Calculated properties

r2SCAN gives Zn migration by the interstitial mechanism in zinc-blende GaAs (F-43m) (path: the lowest for long-range travel, charge +2) (remark: this method missed its lab check) an activation energy for migration under hydrostatic strain, volume change -1.5% of 0.441 eV, an activation energy for migration under hydrostatic strain, volume change +1.5% of 0.454 eV, a migration energy at -2% biaxial strain in the (001) plane for the most favorable orientation of 0.435 eV, a migration energy at +2% biaxial strain in the (001) plane for the most favorable orientation of 0.446 eV, an activation energy for migration in the most favorable orientation, uniaxially stressed along [110] to -1% strain of 0.437 eV and an activation energy for migration in the most favorable orientation, uniaxially stressed along [110] to +1% strain of 0.442 eV.

RPBE//r2SCAN+rVV10 predicts that the reaction H2O(g) → O(surface) + H2(g) on O/NiAl(110) with 26.0 O atoms nm⁻² adsorbed on the originally clean surface (lateral cell area of 0.92 nm²) (remark: r2SCAN+rVV10 missed its lab check; a rebuilt layer, which a real surface needn't reach) has a coverage-averaged reaction energy, 0 → this coverage of -1.02 eV.

transition-state theory on optB88-vdW//r2SCAN+rVV10 predicts that the reaction Mo(MeCp)(CO)2(NO) → Mo(MeCp)(CO)(NO)* + CO* (Mo(MeCp)(CO)2(NO) = dicarbonyl(methylcyclopentadienyl)(nitrosyl)molybdenum) on bare (100) face of TiN (surface cell area 1.16 nm², p = 10 Pa) (remark: r2SCAN+rVV10 missed its lab check on sticking probabilities; the product can fall back, so it assumes a further step that takes 1 s; with estimated vibrations) has a log₁₀ of the net reaction rate per surface site (s⁻¹) at 150 °C, side reactions ignored of -8.6, a log₁₀ of the net reaction rate per surface site (s⁻¹) at 250 °C, side reactions ignored of -6.9, a log₁₀ of the net reaction rate per surface site (s⁻¹) at 350 °C, side reactions ignored of -5.7 and a log₁₀ of the net reaction rate per surface site (s⁻¹) at 450 °C, side reactions ignored of -4.9.

rev-vdW-DF2 gives substitutional F at a top-layer Sc site of the Sc-terminated ScSi(010) surface (axes c < a < b, F relaxes off the site) (remark: this method missed its lab check on pure metals; run without spin, though it may be magnetic; metastable, as the impurity lies over 1 eV lower away from the site) a substitution energy of F for Sc (F referenced to gas-phase HF minus ½ H$_{2}$, Sc to solid Sc) of 2.37 eV and an impurity segregation energy, E(this site) − E(same site type 4.8 Å deep) of 0.00 eV.

r2SCAN gives $\mathrm{Na_{i}}$ migration in cuprous oxide (Pn$\bar{3}$m) (path: the lowest for long-range travel, charge +1) (remark: not checked against measurements) an activation energy for migration under hydrostatic strain, volume change -1.5% of 0.132 eV, an activation energy for migration under hydrostatic strain, volume change +1.5% of 0.163 eV, a migration energy at +2% biaxial strain in the (001) plane for the most favorable orientation of 0.159 eV, an activation energy for migration in the most favorable orientation, uniaxially stressed along [110] to -1% strain of 0.167 eV and an activation energy for migration in the most favorable orientation, uniaxially stressed along [110] to +1% strain of 0.173 eV.

transition-state theory on HSE06-D3(BJ)//r2SCAN+rVV10 with a ωB97M-V cluster correction gives the etch step (*Ge)3GeCl + MeOH(g) → (*Ge)3Ge(OCH3) + HCl(g) (MeOH replacing Cl) on Cl-terminated Ge(111) (one Cl per surface Ge atom) (periodic slab with a lateral area of 1.25 nm²) (remark: r2SCAN+rVV10 missed its lab check on barriers) a base-10 logarithm of the reaction rate in s⁻¹ per unoccupied site, starting from the gaseous reactant at 1 Torr and 25 °C of -17.7, a base-10 logarithm of the reaction rate in s⁻¹ per unoccupied site, starting from the gaseous reactant at 1 Torr and 250 °C of -10.0, a base-10 logarithm of the reaction rate in s⁻¹ per unoccupied site, starting from the gaseous reactant at 1 Torr and 600 °C of -5.8, a log10 of the forward rate constant (s⁻¹) at 25 °C, starting from the adsorbed reactant of -10.4 and a log10 of the forward rate constant (s⁻¹) at 250 °C, starting from the adsorbed reactant of -1.8.

r2SCAN+rVV10 predicts that a single Ru adatom on W(110) with Pb in a quarter of its top layer (remark: this method missed its lab check on metal adatoms; the added element's arrangement is assumed; one such structure, met by chance) has an E$_{ads}$ relative to the isolated atom, incorporated or surface-restructured configuration of -7.721 eV.

r2SCAN predicts that Cr on Si's site in alpha-quartz SiO2 (P3221) (net spin 2 μB at charge 0 and 3 μB at charge -1) (remark: from an extrapolated curve; such barriers missed their lab check, and real ones can be far lower) has a height of the crossing point above the initial-state minimum in the configuration coordinate diagram, electron capture at q = 0 of 0.15 eV and an E$_{b}$,p (classical, CC diagram, q = -1 before capture) of 1.67 eV.

HISS predicts that Be replacing Hf (BeHf) in monoclinic hafnium oxide (P2$_{1}$/c) (μ$_{tot}$(q = -1) = 1 μB, μ$_{tot}$(q = -2) = 0 μB) (remark: it has rearranged away from the named sites; one charge is never the lowest (negative U); such values missed their lab check) has an E(q = -1, R$_{eq}$ of q = -2) − E(q = -1, R$_{eq}$ of q = -1) of 1.35 eV, a Huang–Rhys factor S for relaxation in charge state -1 from the geometry of charge state -2 of 40, an effective vibrational energy ħΩ of the charge -1 state along the -1/-2 configuration coordinate of 29 meV, an E(q = -2, R$_{eq}$ of q = -1) − E(q = -2, R$_{eq}$ of q = -2) of 1.56 eV, a Huang–Rhys factor S for relaxation in charge state -2 from the geometry of charge state -1 of 42 and an effective vibrational energy ħΩ of the charge -2 state along the -1/-2 configuration coordinate of 33 meV.

HSE06 on r2SCAN geometries gives heavily indium-doped SiGe (F-43m, 1.5×10²¹ dopant atoms/cm³ on 6.25% of the germanium sites) (neutral dopants arranged periodically in an ordered alloy, fixed undoped r2SCAN cell, without spin-orbit interaction) (remark: not checked against measurements) a Fermi level position below the valence band maximum of 0.403 eV and an E$_{C}$ − E$_{F}$ of 1.324 eV.

HSE06 on r2SCAN geometries predicts that an O atom (bonded to 1 Ga and 2 Zn; to 1 Ga and 3 Zn without the defect; 2.65 Å from the defect) at an O vacancy holding one H (charge -1; as H on metal; the missing O was bonded to 1 In, 1 Ga and 2 Zn; nearest metals Zn at 1.6 Å, In at 1.6 Å, Zn at 2.1 Å, Zn at 2.4 Å and Ga at 2.9 Å) in In-Ga-Zn oxide (amorphous, 1:1:4 metal atomic ratio) (remark: such values missed their lab check; a learned potential made the glass; it may ionize in a larger cell; metals trap two of the electrons, and in HSE06 such forms are almost never as stable as charge +1) has a ¹⁷O quadrupole coupling constant (C_Q) of -2.81 MHz.

r2SCAN+rVV10 predicts that HfCp2Me2 adsorbed on amorphous Al2O3 with 7.2 OH per nm² (molecularly adsorbed at 0.90 per nm²) (remark: one small patch, and a learned potential made the glass; the surface is metastable, as it has a lower form) has a minimum non-bonding H···H separation, adsorbate to surface of 1.89 Å and a largest Hf-C bond length change upon adsorption of -0.017 Å.